Calculated properties

Ga2Al2PNSb2 in P2 by optB86b-vdW (remark: doubtful: the cell and its end members may not have kept one structure) -> mixing enthalpy with respect to P2221 GaAlPSb and P2221 GaAlNSb 36.50 meV/atom